MoNb [No. 65], (001)-plane biaxial strain: -1%; SCAN; D(E) averaged from about 0.2 eV below to about 0.2 eV above EF: 0.587 states/eV per atom; average Fermi velocity: 8.039 10⁵ m/s; strain-induced change in total energy: 2.380 meV per atom; mean biaxial stress (tension positive): -2.982 GPa
CuCoTi [No. 74]; DFT-PBEsol; D(E) averaged from about 0.2 eV below to about 0.2 eV above EF: 1.020 states/eV per atom
AuNi2SbO4 [P2/m]; RPBE; D(E) averaged from about 0.2 eV below to about 0.2 eV above EF: 0.560 states/eV per atom
NiSBr, ultrathin sheet; MS2; D(E) averaged from about 0.2 eV below to about 0.2 eV above EF: 0.367 states/eV per atom
WTa [No. 67], (100)-plane biaxial strain: -0.5%; DFT (r2SCAN); D(E) averaged from about 0.2 eV below to about 0.2 eV above EF: 0.675 states/eV per atom; average Fermi velocity: 6.069 10⁵ m/s; strain-induced change in total energy: 0.901 meV per atom; mean biaxial stress (tension positive): -1.976 GPa
Zn₂CuAg [No. 123]; MS2; D(E) averaged from about 0.2 eV below to about 0.2 eV above EF: 0.255 states/eV per atom; average Fermi velocity: 11.98 10⁵ m/s
AlB2-type vanadium diboride [No. 191]; DFT-PBE; D(E) averaged from about 0.2 eV below to about 0.2 eV above EF: 0.412 states/eV per atom; average Fermi velocity: 4.815 10⁵ m/s; direction-averaged ωp: 5.993 eV; unscreened plasma energy in the basal plane: 5.691 eV; ωp ∥ c: 6.555 eV; (ρλ)_avg over directions: 7.204 10⁻¹⁶ Ω m²
RhHfGe [No. 189]; DFT (LDA); D(E) averaged from about 0.2 eV below to about 0.2 eV above EF: 0.664 states/eV per atom
CuAuZn2Ge2 [R3m]; WC; D(E) averaged from about 0.2 eV below to about 0.2 eV above EF: 0.307 states/eV per atom
L11 CuNi [No. 166], (0001)-plane biaxial strain: -2.4%; DFT-PBEsol (remark: doubtful); D(E) averaged from about 0.2 eV below to about 0.2 eV above EF: 0.792 states/eV per atom
rock-salt lanthanum antimonide [No. 225], (001)-plane biaxial strain: +1%; DFT-PBEsol (remark: doubtful); D(E) averaged from about 0.2 eV below to about 0.2 eV above EF: 0.168 states/eV per atom
B2 GaRu [No. 221]; DFT-PBEsol; D(E) averaged from about 0.2 eV below to about 0.2 eV above EF: 0.869 states/eV per atom; average Fermi velocity: 4.931 10⁵ m/s; VRH shear modulus G: 103.0 GPa; Hill Young's modulus EH: 268.6 GPa; elastic modulus C11: 331.3 GPa; elastic modulus C12: 176.3 GPa